Crystal	System	Theory	Remark	Molecular adsorption energy (negative if bound) [eV]
clean copper (111) surface	H2O adsorbed on a full inhibitor layer of HCOOH (bound by HCOOH → CHO2* + ½ H2; 6.7 per nm²), 1.48 nm² cell	r2SCAN+rVV10	this method missed its lab check on layers' densities and losses; includes a rearrangement of the surface	-0.71